HSEsol run on ordered In0.8Ga0.2P0.8As0.2 (Imm2), (100) facet, t_film = 6.2 Å finished: calculated E_gap = 0.9 eV
hybrid DFT (HSE06) run on cubic perovskite SrFeO3 (Pm-3m), Rh substituting for Sr, 1 in 7 finished: net μ_spin per cell = 29 μ_B, highest spin moment of any atom = 3.753 μ_B